orthorhombic MoNi$_3$P$_2$ (Pmc2$_1$) was studied in r²SCAN, where its molybdenum 4d density of states at the Fermi energy per eV per molybdenum atom equals 0.97, its nickel 3d density of states at the Fermi energy per eV per nickel atom equals 0.33 and its phosphorus 3p density of states at the Fermi energy per eV per phosphorus atom equals 0.13. Within r²SCAN, tetragonal Rh$_9$IrZn$_2$ (P4/mmm) is found to have a rhodium 4d density of states at the Fermi energy per eV per rhodium atom of 1.11, an iridium 5d density of states at the Fermi energy per eV per iridium atom of 1.10 and a zinc 3d density of states at the Fermi energy per eV per zinc atom of 0.030. tetragonal Ba$_2$SrCaPd (P4/mmm) was studied in r²SCAN, where its barium 5d density of states at the Fermi energy per eV per barium atom equals 0.87, its strontium 4d density of states at the Fermi energy per eV per strontium atom equals 0.90, its calcium 3d density of states at the Fermi energy per eV per calcium atom equals 0.30 and its palladium 4d density of states at the Fermi energy per eV per palladium atom equals 0.046. Within r²SCAN, ThRh (Cmcm) is found to have a thorium 6d density of states at the Fermi energy per eV per thorium atom of 0.59, a thorium 5f density of states at the Fermi energy per eV per thorium atom of 0.17 and a rhodium 4d density of states at the Fermi energy per eV per rhodium atom of 0.15. Within r²SCAN, tetragonal Tl$_2$Ra$_3$O$_5$Cl$_2$ (I4/mmm) is found to have a thallium 6s density of states at the Fermi energy per eV per thallium atom of 0.039, a thallium 6p density of states at the Fermi energy per eV per thallium atom of 0.004, a radium 6d density of states at the Fermi energy per eV per radium atom of 0.001, an oxygen 2p density of states at the Fermi energy per eV per oxygen atom of 0.13 and a chlorine 3p density of states at the Fermi energy per eV per chlorine atom of 0.008. Within r²SCAN, tetragonal CoNi$_9$Cu$_2$ (P4/mmm) is found to have a cobalt 3d density of states at the Fermi energy per eV per cobalt atom of 1.16, a nickel 3d density of states at the Fermi energy per eV per nickel atom of 0.83 and a copper 3d density of states at the Fermi energy per eV per copper atom of 0.27. orthorhombic Sr$_2$Pd$_2$Bi$_3$ (Cmcm) was studied in r²SCAN+rVV10, where its strontium 4d density of states at the Fermi energy per eV per strontium atom equals 0.22, its palladium 4d density of states at the Fermi energy per eV per palladium atom equals 0.21, its bismuth 6s density of states at the Fermi energy per eV per bismuth atom equals 0.026 and its bismuth 6p density of states at the Fermi energy per eV per bismuth atom equals 0.39. orthorhombic Ti$_6$Nb$_5$Pt (Immm) was studied in r²SCAN, where its titanium 3d density of states at the Fermi energy per eV per titanium atom equals 1.40, its niobium 4d density of states at the Fermi energy per eV per niobium atom equals 1.27 and its platinum 5d density of states at the Fermi energy per eV per platinum atom equals 0.19. Within r²SCAN, orthorhombic CuInCrS$_4$ (Imma) is found to have a copper 3d density of states at the Fermi energy per eV per copper atom of 0.73, an indium 5s density of states at the Fermi energy per eV per indium atom of 0.007, an indium 5p density of states at the Fermi energy per eV per indium atom of 0.036, a chromium 3d density of states at the Fermi energy per eV per chromium atom of 0.28 and a sulfur 3p density of states at the Fermi energy per eV per sulfur atom of 0.50. Within r²SCAN, AuNSc₃ (#221) is found to have a scandium 3d density of states at the Fermi energy per eV per scandium atom of 1.58, a gold 5d density of states at the Fermi energy per eV per gold atom of 0.13 and a nitrogen 2p density of states at the Fermi energy per eV per nitrogen atom of 0.023. CGaSc₂V (#123) was studied in r²SCAN, where its scandium 3d density of states at the Fermi energy per eV per scandium atom equals 0.32, its vanadium 3d density of states at the Fermi energy per eV per vanadium atom equals 0.63, its gallium 4s density of states at the Fermi energy per eV per gallium atom equals 0.007, its gallium 4p density of states at the Fermi energy per eV per gallium atom equals 0.063 and its carbon 2p density of states at the Fermi energy per eV per carbon atom equals 0.027. Within r²SCAN, tetragonal V$_3$P (P4$_2$/n) is found to have a vanadium 3d density of states at the Fermi energy per eV per vanadium atom of 0.78 and a phosphorus 3p density of states at the Fermi energy per eV per phosphorus atom of 0.053. Within r²SCAN, cubic MgTaNi$_4$ (F-43m) is found to have a tantalum 5d density of states at the Fermi energy per eV per tantalum atom of 0.77 and a nickel 3d density of states at the Fermi energy per eV per nickel atom of 0.83. Cu3BrCl3 (P63/m) was studied in r²SCAN+U+rVV10, where its copper 3d density of states at the Fermi energy per eV per copper atom equals 0.87, its bromine 4p density of states at the Fermi energy per eV per bromine atom equals 0.87 and its chlorine 3p density of states at the Fermi energy per eV per chlorine atom equals 0.52. Within r²SCAN, LaPdAuSn2 (P21/m) is found to have a lanthanum 5d density of states at the Fermi energy per eV per lanthanum atom of 0.70, a lanthanum 4f density of states at the Fermi energy per eV per lanthanum atom of 0.10, a palladium 4d density of states at the Fermi energy per eV per palladium atom of 0.27, a gold 5d density of states at the Fermi energy per eV per gold atom of 0.085, a tin 5s density of states at the Fermi energy per eV per tin atom of 0.058 and a tin 5p density of states at the Fermi energy per eV per tin atom of 0.37. orthorhombic La$_2$GeSi$_3$ (Fmmm) was studied in r²SCAN, where its lanthanum 5d density of states at the Fermi energy per eV per lanthanum atom equals 0.64, its lanthanum 4f density of states at the Fermi energy per eV per lanthanum atom equals 0.22, its germanium 4s density of states at the Fermi energy per eV per germanium atom equals 0.13, its germanium 4p density of states at the Fermi energy per eV per germanium atom equals 0.36 and its silicon 3p density of states at the Fermi energy per eV per silicon atom equals 0.37. quadruple perovskite BiCu$_3$Cr$_4$O$_{12}$ (Im-3) was studied in r²SCAN+U, where its bismuth 6s density of states at the Fermi energy per eV per bismuth atom equals 0.001, its bismuth 6p density of states at the Fermi energy per eV per bismuth atom equals 0.099, its copper 3d density of states at the Fermi energy per eV per copper atom equals 0.009, its chromium 3d density of states at the Fermi energy per eV per chromium atom equals 0.53 and its oxygen 2p density of states at the Fermi energy per eV per oxygen atom equals 0.14. Within r²SCAN, tetragonal Ca$_2$MgSn$_2$ (P4/mbm) is found to have a calcium 3d density of states at the Fermi energy per eV per calcium atom of 0.33, a tin 5s density of states at the Fermi energy per eV per tin atom of 0.015 and a tin 5p density of states at the Fermi energy per eV per tin atom of 0.36. Within r²SCAN, tetragonal Ho$_2$Fe$_3$Si$_5$ (P4/mnc) is found to have a holmium 5d density of states at the Fermi energy per eV per holmium atom of 0.26, an iron 3d density of states at the Fermi energy per eV per iron atom of 0.61 and a silicon 3p density of states at the Fermi energy per eV per silicon atom of 0.10. Within r²SCAN+rVV10, orthorhombic Ba$_2$NiAs$_3$ (Fmmm) is found to have a barium 5d density of states at the Fermi energy per eV per barium atom of 0.32, a nickel 3d density of states at the Fermi energy per eV per nickel atom of 0.97, an arsenic 4s density of states at the Fermi energy per eV per arsenic atom of 0.039 and an arsenic 4p density of states at the Fermi energy per eV per arsenic atom of 0.63. monoclinic Ag$_2$Cl$_6$F (C2/c) was studied in r²SCAN+rVV10, where its silver 4d density of states at the Fermi energy per eV per silver atom equals 0.63, its chlorine 3p density of states at the Fermi energy per eV per chlorine atom equals 0.51 and its fluorine 2p density of states at the Fermi energy per eV per fluorine atom equals 0.086. Within r²SCAN+rVV10, tetragonal Sr$_4$NTe$_2$ (I4/mmm) is found to have a strontium 4d density of states at the Fermi energy per eV per strontium atom of 0.55, a nitrogen 2p density of states at the Fermi energy per eV per nitrogen atom of 0.055, a tellurium 5s density of states at the Fermi energy per eV per tellurium atom of 0.031 and a tellurium 5p density of states at the Fermi energy per eV per tellurium atom of 0.048. Within r²SCAN, monoclinic Ba$_6$Au$_3$Sn (P2$_1$/m) is found to have a barium 5d density of states at the Fermi energy per eV per barium atom of 0.68, a gold 5d density of states at the Fermi energy per eV per gold atom of 0.022, a tin 5s density of states at the Fermi energy per eV per tin atom of 0.029 and a tin 5p density of states at the Fermi energy per eV per tin atom of 0.73. tetragonal Ti$_3$PdIn$_4$ (P4/mmm) was studied in r²SCAN, where its titanium 3d density of states at the Fermi energy per eV per titanium atom equals 1.06, its palladium 4d density of states at the Fermi energy per eV per palladium atom equals 0.20, its indium 5s density of states at the Fermi energy per eV per indium atom equals 0.013 and its indium 5p density of states at the Fermi energy per eV per indium atom equals 0.19. Within r²SCAN, tetragonal MgPd$_6$Cu (P4/mmm) is found to have a palladium 4d density of states at the Fermi energy per eV per palladium atom of 1.18 and a copper 3d density of states at the Fermi energy per eV per copper atom of 0.23. cubic MnCuZn$_2$ (Fm-3m) was studied in r²SCAN, where its manganese 3d density of states at the Fermi energy per eV per manganese atom equals 0.55, its copper 3d density of states at the Fermi energy per eV per copper atom equals 0.11 and its zinc 3d density of states at the Fermi energy per eV per zinc atom equals 0.008. Within r²SCAN, PdAu5Sn8 (I-4) is found to have a palladium 4d density of states at the Fermi energy per eV per palladium atom of 0.21, a gold 5d density of states at the Fermi energy per eV per gold atom of 0.079, a tin 5s density of states at the Fermi energy per eV per tin atom of 0.097 and a tin 5p density of states at the Fermi energy per eV per tin atom of 0.41. orthorhombic Mg$_5$ZrIr$_6$ (Cmmm) was studied in r²SCAN, where its zirconium 4d density of states at the Fermi energy per eV per zirconium atom equals 0.30 and its iridium 5d density of states at the Fermi energy per eV per iridium atom equals 0.40. Within r²SCAN, monoclinic Y$_3$Pt$_4$Al$_2$ (C2/m) is found to have an yttrium 4d density of states at the Fermi energy per eV per yttrium atom of 0.65, a platinum 5d density of states at the Fermi energy per eV per platinum atom of 0.17 and an aluminum 3p density of states at the Fermi energy per eV per aluminum atom of 0.48. Within r²SCAN, trigonal Cu$_2$MgO$_4$ (P3m1) is found to have a copper 3d density of states at the Fermi energy per eV per copper atom of 0.23 and an oxygen 2p density of states at the Fermi energy per eV per oxygen atom of 0.17. Within r²SCAN+rVV10, Li(O2)4 (R-3m) is found to have an oxygen 2p density of states at the Fermi energy per eV per oxygen atom of 0.029. Within r²SCAN, HoPtAl (Pnma) is found to have a holmium 5d density of states at the Fermi energy per eV per holmium atom of 0.52, a platinum 5d density of states at the Fermi energy per eV per platinum atom of 0.15 and an aluminum 3p density of states at the Fermi energy per eV per aluminum atom of 0.40.